DFT results

| compound | space group | case | functional | result |
|---|---|---|---|---|
| Co3N | P6322 | - | optB88-vdW | DOS within ~0.4 eV of E_F 1.327 states/eV per atom; spin polarization near E_F -43.94 %; highest spin moment of any atom 0.842 Bohr magnetons |
| SmFeO3 | Pnma | - | DFT (r2SCAN) | DOS within ~0.4 eV of E_F 0.639 states/eV per atom; spin polarization near E_F 68.89 %; highest spin moment of any atom 5.011 Bohr magnetons |
| tetragonal Mn2Pd9Ag | P4/mmm, #123 | neutral Mn(Ag), supercell of 48 atoms | DFT (r2SCAN) | DOS within ~0.4 eV of E_F 0.730 states/eV per atom; spin polarization near E_F -23.88 %; total magnetic moment per cell 48.11 Bohr magnetons; highest spin moment of any atom 4.332 Bohr magnetons |
| monoclinic TaCoTe2 | P2_1/c, #14 | P(Te) (5-fold site), 1 in every 16 substituted | rVV10 | DOS within ~0.4 eV of E_F 0.771 states/eV per atom |
| orthorhombic Fe11Co2Pt2Ni | Pmm2, #25 | neutral V(Fe) (next to 8 Fe), supercell of 32 atoms | DFT (r2SCAN) | DOS within ~0.4 eV of E_F 0.643 states/eV per atom; spin polarization near E_F -57.21 %; total magnetic moment per cell 73.77 Bohr magnetons; highest spin moment of any atom 3.208 Bohr magnetons |
| tetragonal La2AgAl7 | P4mm, #99 | Pb(Al) (site 4 of 5), 1 in every 28 substituted | DFT-LDA | DOS within ~0.4 eV of E_F 0.422 states/eV per atom |
| orthorhombic Ba2Au3Si | Pmm2, #25 | - | TM | DOS within ~0.4 eV of E_F 0.574 states/eV per atom |
| monoclinic Fe5Co3B8 | Cm, #8 | Mn(Fe) (site 2 of 4), 1 in every 10 substituted | hybrid DFT (HSE06) | DOS within ~0.4 eV of E_F 0.239 states/eV per atom; spin polarization near E_F -14.26 %; total magnetic moment per cell 28.37 Bohr magnetons; highest spin moment of any atom 2.946 Bohr magnetons |
| tetragonal HfNbO4 | P-42_1m, #113 | N(O) (next to 2 Hf and 1 Nb), 1 in every 16 substituted | DFT (r2SCAN) | DOS within ~0.4 eV of E_F 0.488 states/eV per atom |
| rhombohedral molybdenum diboride | - | substitutional vanadium on the molybdenum site, 1 in every 8 substituted | r2SCAN+rVV10 | DOS within ~0.4 eV of E_F 0.301 states/eV per atom |
| monoclinic Au3Ag4In5 | Cm, #8 | Cd(In) (next to 4 Ag, 2 Au and 3 In), 1 in every 15 substituted | vdW-DF2 | DOS within ~0.4 eV of E_F 0.279 states/eV per atom |
| TiCuAl2 | P1 | neutral Al vacancy (next to 9 Al and 3 Cu), 36-atom cell | DFT (r2SCAN) | DOS within ~0.4 eV of E_F 0.662 states/eV per atom |
| tetragonal Mg3AgIn12 | P4/mmm, #123 | Ga(In) (site 2 of 5), dopant: Ga, 8.33% | HISS | DOS within ~0.4 eV of E_F 0.323 states/eV per atom |
| AuInSn | P63mc | Zn substituting for Au, 1 in 8 | optB86b-vdW | DOS within ~0.4 eV of E_F 0.414 states/eV per atom |
| Sc3Te2Se2 | P-1 | - | hybrid DFT (HSE06) | DOS within ~0.4 eV of E_F 0.277 states/eV per atom |
| rhombohedral La2AsTe | R3m, #160 | Br(Te), 1 in every 13 substituted | hybrid DFT (HSE06) | DOS within ~0.4 eV of E_F 0.446 states/eV per atom |